{"formula": "gas-phase dissociative ionization e⁻ + Zr(NH2)(NMe2)2 → Zr(NH2)(NMe2)⁺ + NMe2 + 2 e⁻", "xc": "PBE0-D3(BJ)//ωB97X-D3(BJ)", "remark": "not checked against measurements", "thermodynamic threshold (T = 0 K) [eV]": 9.52}
{"formula": "gas-phase dissociative ionization e⁻ + Ga(MeCp) → Ga + MeCp⁺ + 2 e⁻", "xc": "r2SCAN-D4//ωB97X-D3(BJ)", "remark": "not checked against measurements; a ground state's spin is unsure", "thermodynamic threshold (T = 0 K) [eV]": 11.31}
{"formula": "the gas-phase dissociative ionization e⁻ + SbCl2(NMe2) → SbCl(NMe2) + Cl⁺ + 2 e⁻", "xc": "PBE0-D3(BJ)//ωB97X-D3(BJ)", "remark": "not checked against measurements", "thermodynamic threshold (T = 0 K) [eV]": 16.47}
{"formula": "gas-phase dissociative electron attachment e⁻ + GeMe(SiH3) → Ge(SiH3) + CH3⁻", "xc": "PBE0-D3(BJ)//ωB97X-D3(BJ)", "remark": "not checked against measurements", "thermodynamic threshold (T = 0 K) [eV]": 2.68}
{"formula": "gas-phase dissociative electron attachment e⁻ + Zr(OMe)3 → Zr(OMe)2 + OCH3⁻", "xc": "PBE0-D3(BJ)//ωB97X-D3(BJ)", "remark": "not checked against measurements; a ground state's spin is unsure", "thermodynamic threshold (T = 0 K) [eV]": 3.65}
{"formula": "gas-phase reaction e + InO → In⁺ + O + 2e", "xc": "r2SCAN-D4//ωB97X-D3(BJ)", "remark": "not checked against measurements", "thermodynamic threshold (T = 0 K) [eV]": 9.39}
{"formula": "the gas-phase dissociative electron attachment e⁻ + GeEt → Ge + C2H5⁻", "xc": "PBE0-D3(BJ)//ωB97X-D3(BJ)", "remark": "not checked against measurements; an atom's spin-orbit lowering may be too small", "thermodynamic threshold (T = 0 K) [eV]": 2.79}
{"formula": "dissociative (e,2e) ionization of gas-phase W(CO)₅(NH₃) to NH₃⁺ and neutral W(CO)₅", "xc": "PBE0-D3(BJ)//ωB97X-D3(BJ)", "remark": "not checked against measurements", "thermodynamic threshold (T = 0 K) [eV]": 11.45}
{"formula": "gas-phase ion-pair formation e⁻ + IrCp(C2Me2)(CO) → IrCp(C2Me2)⁻ + CO⁺ + e⁻", "case": "C2Me2: 2-butyne", "xc": "r2SCAN-D4//ωB97X-D3(BJ)", "remark": "not checked against measurements", "thermodynamic threshold (T = 0 K) [eV]": 15.24}
{"formula": "gas-phase dissociative electron attachment e⁻ + Mo(NtBu)2Me2 → Mo(NtBu)Me2⁻ + NtBu", "xc": "r2SCAN-D4//ωB97X-D3(BJ)", "remark": "not checked against measurements; a ground state's spin is unsure", "thermodynamic threshold (T = 0 K) [eV]": 4.43}
{"formula": "the gas-phase dissociative electron attachment e⁻ + CH3CHF → CH3CH + F⁻", "case": "parent molecule: 1-fluoroethyl radical", "xc": "B2GP-PLYP-D3(BJ)//ωB97X-D3(BJ)", "remark": "not checked against measurements; a ground state's spin is unsure", "thermodynamic threshold (T = 0 K) [eV]": 1.80}
{"formula": "dissociative (e,2e) reaction of gas-phase GeFCl leading to neutral GeCl and the F⁺ ion", "xc": "B2GP-PLYP-D3(BJ)//ωB97X-D3(BJ)", "remark": "not checked against measurements", "thermodynamic threshold (T = 0 K) [eV]": 22.79}
{"formula": "dissociative (e,2e) reaction of gas-phase MoOS leading to neutral MoO and the S⁺ ion", "xc": "ωB97M-V//ωB97X-D3(BJ)", "remark": "not checked against measurements", "thermodynamic threshold (T = 0 K) [eV]": 15.03}
{"formula": "gas-phase dissociative ionization e⁻ + HfCp2Br → HfCpBr⁺ + Cp + 2 e⁻", "xc": "r2SCAN-D4//ωB97X-D3(BJ)", "remark": "not checked against measurements", "thermodynamic threshold (T = 0 K) [eV]": 10.91}
{"formula": "gas-phase dissociative electron attachment e⁻ + Hf(NMe2)3(OMe) → Hf(NMe2)2(OMe)⁻ + NMe2", "xc": "PBE0-D3(BJ)//ωB97X-D3(BJ)", "remark": "not checked against measurements", "thermodynamic threshold (T = 0 K) [eV]": 3.77}
{"formula": "gas-phase dissociative ionization e⁻ + SiH2Me2 → SiH2Me⁺ + CH3 + 2 e⁻", "xc": "CCSD(T)//ωB97X-D3(BJ)", "remark": "not checked against measurements", "thermodynamic threshold (T = 0 K) [eV]": 11.17}
{"formula": "gas-phase DI channel e⁻ + ReO₂Br → 2e⁻ + ReO₂⁺ + Br", "xc": "CCSD(T)//ωB97X-D3(BJ)", "remark": "not checked against measurements; some of this molecule's thresholds have a large triples correction; a ground state's spin is unsure", "thermodynamic threshold (T = 0 K) [eV]": 13.33}
{"formula": "dissociative (e,2e) reaction of gas-phase TaH₂ leading to neutral TaH and the H⁺ ion", "xc": "r2SCAN-D4//ωB97X-D3(BJ)", "remark": "not checked against measurements; a ground state's spin is unsure", "thermodynamic threshold (T = 0 K) [eV]": 16.51}
{"formula": "gas-phase dissociative electron attachment e⁻ + HfCp2Cl2 → HfCp2Cl + Cl⁻", "xc": "PBE0-D3(BJ)//ωB97X-D3(BJ)", "remark": "not checked against measurements", "thermodynamic threshold (T = 0 K) [eV]": 1.05}
{"formula": "gas-phase dissociative ionization e⁻ + InMeEt → InMe + C2H5⁺ + 2 e⁻", "xc": "ωB97M-V//ωB97X-D3(BJ)", "remark": "not checked against measurements", "thermodynamic threshold (T = 0 K) [eV]": 8.88}
{"formula": "dissociative ionization of gaseous ZrBr by electron impact to give Zr + Br⁺ + 2 e⁻", "xc": "B2GP-PLYP-D3(BJ)//ωB97X-D3(BJ)", "remark": "not checked against measurements; includes a large, rough spin-orbit shift; a ground state's spin is unsure; an atom's spin-orbit lowering may be too small", "thermodynamic threshold (T = 0 K) [eV]": 15.70}
{"formula": "gas-phase dissociative ionization e⁻ + Y(MeCp) → Y + MeCp⁺ + 2 e⁻", "xc": "B2GP-PLYP-D3(BJ)//ωB97X-D3(BJ)", "remark": "not checked against measurements; a ground state's spin is unsure; an atom's spin-orbit lowering may be too small", "thermodynamic threshold (T = 0 K) [eV]": 12.03}
{"formula": "gas-phase dissociative electron attachment e⁻ + Zr(SiMe3)Cl3 → ZrCl3 + SiMe3⁻", "xc": "PBE0-D3(BJ)//ωB97X-D3(BJ)", "remark": "not checked against measurements", "thermodynamic threshold (T = 0 K) [eV]": 1.66}
{"formula": "Br⁻ production by DEA to gas-phase HfOBr₂ with HfOBr as the neutral fragment", "xc": "r2SCAN-D4//ωB97X-D3(BJ)", "remark": "not checked against measurements", "thermodynamic threshold (T = 0 K) [eV]": 1.03}